Calculated properties

Q: What does HSE06 ΔSCF on r2SCAN+rVV10 geometries give for a C atom (in C12H30N4W; bonded to 3 H and N; C-N 1.47 Å; one of 3 alike) of reacted W(NtBu)2(NMe2)2 (turned into C12H31N4OW (with OH from the slab, on Hf and O)) on monoclinic HfO$_2$(-111) hydroxylated to 2.3 bridged and 2.3 terminal OH groups/nm² (adsorption density 0.57 nm⁻²) (remark: not checked against measurements; other products may be lower)?
A: The C 1s binding energy shift with respect to C bonded to 3 H and N in gas-phase BTBMW is -0.69 eV.